Formula	Symmetry	Case	Method	Result
AgGaSeS	Cc, monoclinic	(11-1)-oriented surface, outermost layer S, subsurface Ga and, on the other side, outermost layer Ag, subsurface S	r²SCAN	mean surface energy 0.43 J/m²; mean tensile surface stress averaged over directions -0.2 N/m
neighborite (sodium magnesium trifluoride)	-	(010)-oriented surface, outermost layer F, subsurface Mg and, on the other side, outermost layer NaF, subsurface F	r²SCAN	mean surface energy 0.67 J/m²; filled surface states above valence top 0.62 eV; mean tensile surface stress averaged over directions 0.6 N/m
pyrochlore Ca₂Ir₂O₇	-	(111)-oriented surface, outermost layer 3 O, subsurface O and, on the other side, outermost layer 3 O, subsurface CaIr₃	r²SCAN	mean surface energy 1.29 J/m²; mean tensile surface stress averaged over directions 0.5 N/m
LaScGa₂Al₂	P-3m1, trigonal	(0001)-oriented surface, outermost layer GaAl, subsurface Sc and, on the other side, outermost layer La, subsurface GaAl	r²SCAN	mean surface energy 1.03 J/m²; mean tensile surface stress averaged over directions 1.2 N/m
AgScSnS₄	Imma, orthorhombic	(110)-oriented surface, outermost layer half a plane of Ag, subsurface 2 S	r²SCAN	mean surface energy 0.47 J/m²; filled surface states above valence top 0.14 eV; mean tensile surface stress averaged over directions 0.8 N/m
BaPdAs	P-6m2	(10-11) surface, ending in Pd over Ba and, on the other side, ending in As over Ba	r2SCAN+rVV10	mean surface energy 0.85 J/m²; mean tensile surface stress averaged over directions 0.5 N/m
NiFe₅O₈	R-3m, rhombohedral	(01-12)-oriented surface, outermost layer Fe₂O₄, subsurface Fe and, on the other side, outermost layer Fe, subsurface NiFeO₄	r²SCAN	mean surface energy 1.33 J/m²; mean tensile surface stress averaged over directions 0.6 N/m
MoNiP₈	P-31c, trigonal	(10-11)-oriented surface, outermost layer 2 P, subsurface P and, on the other side, outermost layer 3 P, subsurface P	r²SCAN	mean surface energy 1.20 J/m²; mean tensile surface stress averaged over directions 1.4 N/m
LaScPt₂Si₂	P-3m1, trigonal	(10-10)-oriented surface, outermost layer half a plane of LaSc, subsurface PtSi	r²SCAN	mean surface energy 1.85 J/m²; mean tensile surface stress averaged over directions 0.6 N/m
Zn₄O₃S	I-42m, tetragonal	(001)-oriented surface, outermost layer half a plane of Zn, subsurface 2 O and, on the other side, outermost layer half a plane of Zn, subsurface OS	r²SCAN	mean surface energy 1.27 J/m²; mean tensile surface stress averaged over directions -0.5 N/m
Ba₈HfTi₇O₂₄	I4mm, tetragonal	(110)-oriented surface, outermost layer half a plane of O, subsurface Ba₄Ti₄O₄ and, on the other side, outermost layer half a plane of O, subsurface Ba₄HfTi₃O₄	r²SCAN	mean surface energy 1.29 J/m²; filled surface states above valence top 0.21 eV; mean tensile surface stress averaged over directions -0.2 N/m
Y₂Co₃Ni	R-3m, rhombohedral	(01-12)-oriented surface, outermost layer half a plane of Y, subsurface CoNi and, on the other side, outermost layer half a plane of Y, subsurface 2 Co	r²SCAN	mean surface energy 1.73 J/m²; mean tensile surface stress averaged over directions 1.5 N/m
YPt2Sn	P63/mmc	(0001) surface, ending in Pt over Sn and, on the other side, ending in Y over Pt	r²SCAN	mean surface energy 1.43 J/m²; mean tensile surface stress averaged over directions 0.3 N/m
Y2Pd5Si2	P4/mmm	(101) surface, ending in YPd over Pd and, on the other side, ending in Pd over Pd and Si	r²SCAN	mean surface energy 1.76 J/m²; mean tensile surface stress averaged over directions 0.8 N/m
CaAl4O7	C2/c	(110) surface, ending in half a plane of O over Al and CaO2 and, on the other side, ending in O over Al, half a plane of O and Al	r²SCAN	mean surface energy 1.37 J/m²; filled surface states above valence top 0.98 eV; empty surface states below conduction bottom 0.14 eV; mean tensile surface stress averaged over directions -1.1 N/m
tetragonal Ni₁₂P₅	-	(100)-oriented surface, outermost layer P, subsurface Ni and, on the other side, outermost layer Ni, subsurface P	r²SCAN	mean surface energy 1.74 J/m²; mean tensile surface stress averaged over directions 3.1 N/m